DFT results

a film of cubic SrTl(110) on tetragonal CuAlS2(101) was studied in r²SCAN+rVV10 (remark: this method failed a lab check: work of separation), where its work of separation equals 1.22 J/m2.
a film of cubic PbSe(100) on kesterite Cu2ZnGeTe4(001) was studied in r²SCAN+rVV10, where its work of separation equals 0.636 J/m2 and its shortest nearest-neighbor distance across the interface equals 2.43 Å.
Within r²SCAN+rVV10, Fm-3m InTe(111) on R-3m Bi2Te2Se(0001) (remark: this method failed a lab check: work of separation) is found to have a work of separation of 0.482 J/m2.
Within r²SCAN+rVV10, I4/mmm BaO2(001) on C2/c BiVO4(010) is found to have a work of separation of 0.662 J/m2, a shortest nearest-neighbor distance across the interface of 2.79 Å and an interface dipole Δ of -0.810 eV.